Calculated properties

rSCAN run on body-centered cubic vanadium finished: density of states within about 0.2 eV of the Fermi level = 1.658 states/eV per atom, mean Fermi velocity = 4.155 10⁵ m/s
optB88-vdW run on Ni₂Ge₃ in C2/c, #15 finished: density of states within about 0.2 eV of the Fermi level = 0.376 states/eV per atom